Within rev-vdW-DF2 with spin-orbit coupling, a 5-layer stack of MoS2 in AbA BcB AbA BaB CbC stacking (sites lettered from the bottom, anions in capitals) (remark: not checked against measurements) is found to have an E_CBM(0.53 Γ→K) − E_vac (top side) of -4.523 eV, a CBM weight on layer 1 from the bottom of 4 %, a CBM weight on layer 2 from the bottom of 11 %, a CBM weight on layer 3 from the bottom of 31 %, a CBM weight on layer 4 from the bottom of 34 % and a CBM weight on layer 5 from the bottom of 19 %.
a 5-layer stack of BN in Ab Bc Ab Ca Ac stacking (sites labeled bottom to top, uppercase for anions and lowercase for cations) was studied in rev-vdW-DF2 with spin-orbit coupling (remark: not checked against measurements), where its conduction band edge at M with respect to the vacuum level above the slab equals -1.912 eV, its CBM weight on layer 1 from the bottom equals 8 %, its CBM weight on layer 2 from the bottom equals 49 %, its CBM weight on layer 3 from the bottom equals 27 %, its CBM weight on layer 4 from the bottom equals 14 % and its CBM weight on layer 5 from the bottom equals 2 %.
a 5-layer stack of WS2 in AbA CaC AbA BcB CaC stacking (sites labeled bottom to top, uppercase for anions and lowercase for cations) was studied in r²SCAN+rVV10 (remark: not checked against measurements), where its E_CBM(0.53 Γ→K) − E_vac (top side) equals -4.174 eV, its CBM weight on layer 1 from the bottom equals 14 %, its CBM weight on layer 2 from the bottom equals 42 %, its CBM weight on layer 3 from the bottom equals 30 %, its CBM weight on layer 4 from the bottom equals 11 % and its CBM weight on layer 5 from the bottom equals 2 %.